Computed values

Compound & Symmetry & Case & Theory & Remark & Result & expt. \\
\hline
CaMgTi2O6 & Pmn21 & - & r²SCAN & - & hole effective mass (harmonic mean over directions) 0.869 m₀ & - \\
Be3ZnTe3S & Ima2 & - & GGA-PBEsol & - & hole effective mass (harmonic mean over directions) 0.299 m₀; energy relative to the R3m ordering 3.716 meV per atom & - \\
calomel (mercurous chloride) & - & - & r²SCAN+rVV10 & - & hole effective mass (harmonic mean over directions) 1.209 m₀ & - \\
C6H14O5 & C2 & under 3 GPa & rVV10 & doubtful & hole effective mass (harmonic mean over directions) 2.196 m₀ & - \\
KIrSe2 & P-3m1 & - & GAM & - & hole effective mass (harmonic mean over directions) 1.074 m₀; Voigt–Reuss–Hill shear modulus 30.53 GPa; E_Hill 76.51 GPa; elastic stiffness coefficient c11 115.1 GPa; elastic stiffness coefficient c12 34.65 GPa & - \\
Si4AsN3O2 & Cc & ordering with P1 symmetry, 31% of pairs unlike & r²SCAN & - & hole effective mass (harmonic mean over directions) 2.007 m₀; energy per atom referenced to the P1-ordered phase with 54% unlike pairs -62.75 meV per atom & - \\
SnGa4S7 & Pc & - & GGA-PBEsol & - & hole effective mass (harmonic mean over directions) 1.245 m₀ & - \\
ordered WS0.75Se1.25 & Pm & -0.8% isotropic strain within the (001) plane & rev-vdW-DF2 & - & hole effective mass (harmonic mean over directions) 0.864 m₀; elastic strain energy 2.075 meV per atom; average in-plane normal stress (+ tensile, − compressive) -2.042 GPa & - \\
K2SnHfSe4 & Imma & - & BEEF-vdW & - & hole effective mass (harmonic mean over directions) 0.291 m₀ & - \\
hemusite (Cu6SnMoS8) & - & under 8 GPa & r²SCAN & - & hole effective mass (harmonic mean over directions) 0.486 m₀ & - \\
CFN & Imm2 & - & mTASK & doubtful & hole effective mass (harmonic mean over directions) 4.686 m₀ & - \\
Mg2Ta2O7 & C2/m & -1.5% [100] uniaxial strain, lateral dimensions fixed & GGA-PBEsol & - & hole effective mass (harmonic mean over directions) 1.567 m₀; median energy of optical excitations 8.448 eV; elastic strain energy 2.600 meV per atom; uniaxial stress (tension positive) -3.882 GPa & - \\
Pb3In4O9 & R32 & - & GGA-PBEsol & - & hole effective mass (harmonic mean over directions) 1.608 m₀ & - \\
cadmium sulfide & R3m & under 6 GPa & GGA-PBEsol & - & hole effective mass (harmonic mean over directions) 0.333 m₀ & CdS (wurtzite, zincblende) at ambient pressure: hole mass = 0.8 m_e (300 K) \\
ordered In0.5Al1.5O3 & C2/m & - & TPSS & doubtful & hole effective mass (harmonic mean over directions) 1.399 m₀ & - \\
CsInSe & P4/nmm & - & GGA-PBEsol & doubtful & hole effective mass (harmonic mean over directions) 1.075 m₀ & - \\
Pb3HgSSe3 & Cm & - & r²SCAN & - & hole effective mass (harmonic mean over directions) 0.332 m₀; Voigt–Reuss–Hill shear modulus 16.22 GPa; E_Hill 40.84 GPa; Hill-averaged Poisson ratio 0.259; vL (polycrystal) 2.539 km/s & - \\
ordered Hf0.5Ti0.5MoO5 & P-1 & uniaxial [001] strain of +2.4% & GGA-PBEsol & doubtful & hole effective mass (harmonic mean over directions) 0.670 m₀ & - \\
C2H6Br5SeTa & Cmc21 & +1.6% biaxial strain in the (100) plane, other dimensions held & mBEEF & - & hole effective mass (harmonic mean over directions) 3.113 m₀ & - \\
C4H8N10O8 & P-1 & under 3 GPa & rVV10 & - & hole effective mass (harmonic mean over directions) 3.147 m₀ & - \\
KYO2 & P63/mmc & - & r²SCAN & doubtful & hole effective mass (harmonic mean over directions) 1.490 m₀ & - \\
carbon dioxide & P42/mnm & - & rVV10 & doubtful & hole effective mass (harmonic mean over directions) 3.181 m₀ & - \\
YAgSe2 & C2/m & +1.5% isotropic strain within the (100) plane & SCAN+rVV10 & - & hole effective mass (harmonic mean over directions) 0.662 m₀ & - \\
A-type yttrium oxide & P-3m1 & uniaxial [1-100] strain of -3.6% & r²SCAN & - & hole effective mass (harmonic mean over directions) 0.945 m₀; elastic strain energy 6.110 meV per atom; uniaxial stress (tension positive) -4.191 GPa & - \\